Crystal; System; Method; Remark; Result
single interstitial Ni atom in a-Al2O3; charge +1, Fermi level at mid-gap, mean over cells' lowest sites; DD-PBE0 on r2SCAN geometries; "not checked against measurements; a learned potential made the glass; the glass settled further in some cells"; solution energy (atomic Ni reference) -2.84 eV
gaseous CHCCHCHCHO; 10 Pa in 100 Pa of N2; unimolecular rate theory on PBE0-D3(BJ); "the same calculation in ωB97M-V missed its lab check on main-group rates; faster routes may be missing"; "log10 of an upper bound on the summed rates of all one-step unimolecular decomposition channels in s⁻¹ at 100 °C -28.3; log10 of an upper bound on the summed rates of all one-step unimolecular decomposition channels in s⁻¹ at 200 °C -18.7; log10 of an upper bound on the summed rates of all one-step unimolecular decomposition channels in s⁻¹ at 300 °C -12.4; log10 of an upper bound on the summed rates of all one-step unimolecular decomposition channels in s⁻¹ at 400 °C -8.0; lower bound on the temperature at which the total one-step unimolecular decomposition rate reaches 0.01 s⁻¹ 610 °C"
Al-terminated Al3Ta(110) with an adlayer of CH3CH(CH2)CH3; 1.4 nm² cell; optB88-vdW//rev-vdW-DF2; not checked against measurements; "average formation energy per adsorbate at a coverage of 5.0 nm⁻², relative to gas-phase CH4 and H2 2.28 eV; average formation energy per adsorbate at a coverage of 5.7 nm⁻², relative to gas-phase CH4 and H2 2.67 eV"
gaseous HfI(NMe2); name: (dimethylamido)iodohafnium; r2SCAN-D4//ωB97X-D3(BJ); not checked against measurements; "vertical ionisation energy (VIE) 6.62 eV; AIE 6.28 eV; EA (adiabatic) 0.76 eV"
zinc-blende gallium monoarsenide; point defect Sn(As), charge -1, no free-carrier scattering, 1e20 defects/cm³; r2SCAN + T-matrix and Boltzmann transport; "this method missed its lab check on dopants that give free carriers; the defect's scattering is probably a little low"; "average inverse relaxation time for phonon-defect scattering at 0.5 THz 0.012 ns⁻¹; average inverse relaxation time for phonon-defect scattering at 1 THz 0.27 ns⁻¹; average inverse relaxation time for phonon-defect scattering at 1.5 THz 3.5 ns⁻¹; average inverse relaxation time for phonon-defect scattering at 2 THz 62 ns⁻¹; average inverse relaxation time for phonon-defect scattering at 3 THz 35 ns⁻¹; average inverse relaxation time for phonon-defect scattering at 4 THz 2.4 ns⁻¹"
2H-aluminium nitride; point defect W(i), neutral, averaged over directions; HSE06 (partly with r2SCAN force constants) + T-matrix and Boltzmann transport; "the same calculation in r2SCAN missed its lab check; from a small supercell, whose images affect the defect strongly"; "number density of defects degrading the 300 K lattice thermal conductivity by 10% 1.6e+18 per cm³; number density of defects degrading the 300 K lattice thermal conductivity by 50% 2.2e+19 per cm³"
gaseous GeF4(SMe2); name: (dimethyl sulfide)tetrafluorogermanium; PBE0-D3(BJ)//ωB97X-D3(BJ); not checked against measurements; "vertical ionisation energy (VIE) 10.41 eV; IP_ad (cation is a complex of weakly interacting fragments) 8.76 eV; adiabatic electron affinity (anion is a weakly bound complex of fragments) 1.33 eV; E(neutral) − E(anion) at the optimised anion geometry (weakly bound fragments) 3.94 eV"
one layer of pseudomorphic Rh on Cu(111); -; r2SCAN+rVV10; "the slab's magnetism may be an artefact; the added element's arrangement is assumed"; electron work function 5.47 eV
RuO(tmm) adsorbed on Ru(10-11); tmm: trimethylenemethane; rev-vdW-DF2; this method missed its lab check; formation energy referenced to solid Ru and gas-phase CH4, H2O and H2 2.32 eV
gas-phase reaction HF + cyclo[OSiH2OSiH2OSiH2] → HOSiH2OSiH2OSiH2F; "second reactant: a molecular model of a siloxane ring of three Si; surface modeled: silica"; transition-state theory with Eckart tunneling on CCSD(T)//ωB97X-D3(BJ); not checked against measurements; "log10 k_HPL at 100 °C (k in cm³/molecule/s) -23.3; log10 k_HPL at 200 °C (k in cm³/molecule/s) -21.0; log10 k_HPL at 300 °C (k in cm³/molecule/s) -19.5; log10 k_HPL at 400 °C (k in cm³/molecule/s) -18.4"
antipolar orthorhombic (Pbca) HfO2 with Ca on 3.12% of the cation sites and compensating vacancies on 1.56% of the O sites; clamped to the polar phase's (111) plane at -3% biaxial strain, in its own lowest orientation, one quasi-random Hf31CaO63 cell; r2SCAN+rVV10; -; "ECN of Ca 5.8; average bond length of Ca 2.268 Å; ECN of Hf 6.7; average bond length of Hf 2.109 Å; ECN of O 3.4; average bond length of O 2.110 Å"
the gas-phase dissociation FeCl2(CO) → FeCl(CO) + Cl; -; CCSD(T)//ωB97X-D3(BJ); not checked against measurements; bond dissociation energy (BDE) at 0 K 3.64 eV